DFT results

We ran r²SCAN on Ti on Si's site in 4H-SiC [P63mc] (4H polytype, quasi-cubic (k) Si site, neutral) and found that its Ti–C distance to the 3 nearest C neighbors is 2.00 Å, its stretching force constant between titanium and each of its 3 nearest carbon atoms is 12.3 eV/Å², its distance between Ti and its 4th closest C neighbour is 2.02 Å and its spring constant along the line from titanium to the 4th closest carbon atom is 10.8 eV/Å².